Simulation summary

1. Aurivillius-phase SrBi2Ta2O9 (Cmc21), C dopant on a Bi site (CBi): r2SCAN Q_Bader(C), q = +1 2.34 e, Q_Bader(C), q = -1 1.25 e